Formula; Symmetry; Functional; ΔE relative to P21 [meV per atom]
HfZrO4; I41/a; RPBE; 46.04